crystal, symmetry, functional, result
monoclinic Mn2 Pd3 Zn1, P2/m, r²SCAN, magnetic moment 0.00 Bohr magnetons per atom
orthorhombic Ag1 Ba1 Ge1, Imm2, r²SCAN, average Bader volume of Ba 26.8 Å^3; average Bader volume of Ag 25.6 Å^3; average Bader volume of Ge 27.1 Å^3
tetragonal Ru1 Sc1 Ta1, I4/mmm, r²SCAN, ε′(633 nm) 6.5; imaginary dielectric function ε2(633 nm) 25
hexagonal Ga1 Ni3 Sc2, P6_3/mmc, r²SCAN, bulk modulus K 142 GPa
InGeTaO6, P-31c, r²SCAN, per-atom electron population of the occupied In(5s) states 0.5; occupied In 5s band center relative to the valence band maximum -5.03 eV; per-atom electron population of the occupied In(5p) states 0.7; occupied In 5p band center relative to the valence band maximum -3.46 eV; per-atom electron population of the occupied Ge(4s) states 0.6; occupied Ge 4s band center relative to the valence band maximum -7.20 eV
monoclinic Hf1 Li4 O6 Rh1, C2, r²SCAN shifted to the HSE06 gap, refractive index extrapolated to infinite wavelength 2.31; ε_inf 5.32; index of refraction at 589 nm 2.12; birefringence Δn at long wavelengths 0.332; double refraction for 589 nm light 1.129; direct-transition absorption onset at α = 1 × 10⁴ cm⁻¹ 1.77 eV
triclinic C8H11NO3S2, P-1, r²SCAN+rVV10, per-atom electron population of the occupied C(2p) states 2.6; occupied C 2p band center relative to the valence band maximum -5.76 eV; per-atom electron population of the occupied H(1s) states 0.6; occupied H 1s band center relative to the valence band maximum -5.67 eV; per-atom electron population of the occupied O(2p) states 4.3; occupied O 2p band center relative to the valence band maximum -4.97 eV
monoclinic C14H8N2, C2/c, r²SCAN+rVV10, average Bader charge of C 0.13 e; average Bader charge of H 0.09 e; average Bader charge of N -1.29 e